formula & space group & method & result \\
\hline
La3Cu2Sn4 & C2/m & r2SCAN meta-GGA & ε″ (interband, 3 eV) 14; ε″ (interband, 5 eV) 9.4 \\
Cs2NaTlAs2 & Ibam & r2SCAN+rVV10 & arsenic 4s band centre (filled states only, valence band top at zero) -9.56 eV; number of electrons in occupied 4p states per As atom 4.2; arsenic 4p band centre (filled states only, valence band top at zero) -1.24 eV \\